Computed values

Within PBEsol, an atomically thin sheet of GaTe (strained -0.5% along both in-plane axes) is found to have a CBM effective mass of 0.31 m0.